First-principles data

At the r2SCAN+rVV10 level, aniline adsorbed on amorphous SiO2 with 2.1 OSiMe3 and 2.1 OH per nm² (intact molecule, surface coverage 0.69 nm^-2) (remark: distant slab atoms move, so it may depend on the cell's size; one small patch, and a learned potential made the glass; the surface is metastable, as it has a lower form) shows a deformation energy of the surface of 0.27 eV, a deformation energy of the adsorbate of 0.04 eV, an interaction energy of the deformed adsorbate and surface of -1.13 eV and a nonlocal dispersion term of the adsorption energy of -0.43 eV.
According to r2SCAN+rVV10, SiH$_{4}$ on hydroxylated β-Ga$_{2}$O$_{3}$(010) (5.8 terminal and 5.8 bridging OH per nm²) (intact molecule, surface coverage 0.73 nm^-2) has a deformation energy of the surface of 0.02 eV, a deformation energy of the adsorbate of 0.00 eV, an interaction energy of the deformed adsorbate and surface of -0.37 eV, a nonlocal dispersion term of the adsorption energy of -0.19 eV, a zero-point energy change on adsorption of 0.05 eV and a highest harmonic wavenumber of the adsorbate of 2268 cm-1.
According to r2SCAN+rVV10, SiCl$_{4}$ adsorbed on bare hexagonal La$_{2}$O$_{3}$(0001) (intact molecule, surface coverage 0.83 nm^-2) (remark: at best metastable, as a reacted form is lower in r2SCAN+rVV10) has a deformation energy of the surface of 1.15 eV, a deformation energy of the adsorbate of 2.42 eV, an interaction energy of the deformed adsorbate and surface of -5.32 eV, a nonlocal dispersion term of the adsorption energy of -0.45 eV, a zero-point energy change on adsorption of 0.02 eV and a highest harmonic wavenumber of the adsorbate of 782 cm-1.
According to r2SCAN+rVV10, EtOH adsorbed on bare TiN(100) (intact molecule, surface coverage 0.86 nm^-2) has a deformation energy of the surface of 0.06 eV, a deformation energy of the adsorbate of 0.01 eV, an interaction energy of the deformed adsorbate and surface of -0.97 eV and a nonlocal dispersion term of the adsorption energy of -0.28 eV.
According to r2SCAN+rVV10, TaCl$_{5}$ on Si(100)-(2×1) with each dimer atom capped by a single F (intact molecule, surface coverage 0.85 nm^-2) has a deformation energy of the surface of 0.23 eV, a deformation energy of the adsorbate of 0.26 eV, an interaction energy of the deformed adsorbate and surface of -1.25 eV, a nonlocal dispersion term of the adsorption energy of -0.54 eV, a zero-point energy change on adsorption of 0.02 eV and a highest harmonic wavenumber of the adsorbate of 422 cm-1.
According to r2SCAN+rVV10, H$_{2}$O adsorbate on a clean IrO$_{2}$(110) substrate (intact molecule, surface coverage 0.83 nm^-2) (remark: the thin slab distorts) has a deformation energy of the surface of 0.12 eV, a deformation energy of the adsorbate of 0.18 eV, an interaction energy of the deformed adsorbate and surface of -2.23 eV, a nonlocal dispersion term of the adsorption energy of -0.17 eV, a zero-point energy change on adsorption of 0.09 eV and a highest harmonic wavenumber of the adsorbate of 3777 cm-1.
At the r2SCAN+rVV10 level, MoF6 adsorbed on amorphous HfO2 with 6.7 OH per nm² (coverage 0.84 per nm², intact) (remark: partly dissociated, with a bond stretched by over 18%; one small patch, and a learned potential made the glass; a bond of the surface opens) shows a deformation energy of the surface of 5.57 eV, a deformation energy of the adsorbate of 4.49 eV, an interaction energy of the deformed adsorbate and surface of -12.25 eV and a nonlocal dispersion term of the adsorption energy of -0.40 eV.
At the r2SCAN+rVV10 level, RuCp2 adsorbed on Si0.5Ge0.5(100)-(2×1), with one Cl on each dimer atom (intact molecule, surface coverage 0.82 nm^-2) (remark: the gap nearly closes, so it's sensitive to the cell and method; one random arrangement of the alloy) shows a deformation energy of the surface of 0.00 eV, a deformation energy of the adsorbate of 0.01 eV, an interaction energy of the deformed adsorbate and surface of -0.57 eV and a nonlocal dispersion term of the adsorption energy of -0.38 eV.